formula; space group; system; theory; remark; result
4H-SiC; P63mc; C on Si's site next to Ga on Si's site, 4H polytype, charge 0, spin 1/2, on the hexagonal site of Si and the quasi-cubic site of Si, about Cs symmetry, nucleus: C with 3 Si at 1.85 to 1.88 Å and 1 Ga at 1.98 Å, 3.28 Å from the atom with the most spin, mean of 2 alike; r2SCAN on HSE06 geometries; in a test radical the isotropic part was over 25% off the all-electron value; "isotropic HFCC for ¹³C 10.1 MHz; b(¹³C) (where A∥ = a + 2b) 7.23 MHz"
cubic diamond (carbon); -; substitutional Mg neighboring substitutional O, charge +1, spin 3/2, about Cs symmetry, nucleus: C with 3 C at 1.47 to 1.51 Å and 1 Mg at 1.87 Å, 3.27 Å from the atom with the most spin, mean of 2 alike; PBEsol on HSE06 geometries; the ground state is unsure; "isotropic HFCC for ¹³C 12.9 MHz; b(¹³C) (where A∥ = a + 2b) 15.7 MHz; local spin population from Voronoi analysis 0.382 electrons"